Computed values

Sr2ScGaS5 [Cmc21], Pm on Sr's site, site 4a at 0 0.13 0.36 by r2SCAN with HSE06 band edges (remark: further charges may be stable) -> unpaired electrons outside 4f shells (charge +1) 0.00, unpaired electrons outside 4f shells (charge 0) 1
rutile SnO₂ [P4₂/mnm, No. 136], N replacing O paired with Ta replacing Sn by r²SCAN -> binding energy (positive if they attract) (N_O(0) + Ta_Sn(+1) → N_O–Ta_Sn(+1)) -0.15 eV, binding energy (positive if they attract) (N_O(-1) + Ta_Sn(+1) → N_O–Ta_Sn(0)) 0.79 eV
CaCl2 [P42/mnm], (101) surface, ending in Cl over Ca, from the bulk band edges by HSE06 -> ionization energy 8.37 eV
Cs(C₂HO₄)(C₂H₂O₄)·2H₂O(101̄) [P1̄, No. 2], O-terminated, with 2 H beneath, from the bulk band edges by HSE06 -> electron affinity 2.61 eV
Sr₃(BO₃)P [P6₃/mmc, No. 194], vacancy on the P sublattice by r2SCAN with HSE06 band edges -> zero phonon line (electron capture at charge +2) 1.94 eV, relaxation energy (electron capture at charge +2) 0.54 eV, mean phonon energy (electron capture at charge +2) 43 meV, lower bound on the Huang Rhys factor (electron capture at charge +2) 12.6, classical barrier to nonradiative capture (electron capture at charge +2) 0.91 eV, emission peak if radiative (electron capture at charge +2) 1.40 eV
InSb2S4Cl [C2/m], Sn on Sb's site, site 4i at 0.45 0 0.22, in the growth that favours it most by r2SCAN+rVV10 with HSE06 band edges (remark: further charges may be stable) -> formation energy with Fermi level in mid gap 0.23 eV
ZnSe₂O₅(001) [Pbcn, No. 60], Se-terminated, with O beneath by r²SCAN -> outer atoms move out from slab middle (Se) -0.03 Å
Rb4Th2(P2Se6)3 [P-1], Rb vacancy, site 2i at 0.3 0.83 0.65, in the growth that favours it most by r2SCAN+rVV10 with HSE06 band edges (remark: further charges may be stable) -> formation energy with Fermi level at valence band top (charge 0) 0.58 eV, formation energy with Fermi level at valence band top (charge -1) 1.19 eV
SrPdIn2 [Cmcm], (001) surface, ending in In over SrPd by r²SCAN -> surface energy 1.00 J/m2
SrCu2O4 [I41/a], (110) surface, ending in half a plane of Sr over O, from the bulk band edges by r²SCAN -> ionization energy 5.49 eV
Hg₄TeSe₂S(101) [I4̄2m, No. 121], terminated by a half layer of Se, with Hg beneath by r2SCAN+rVV10 -> mean surface energy 0.36 J/m², mean tensile surface stress averaged over directions 0.2 N/m
TeO₃ [R3̄c, No. 167], Li in an interstitial position by DD-RSH-CAM -> transition level above valence band (+1/0) 4.02 eV, transition level below conduction band (+1/0) 0.04 eV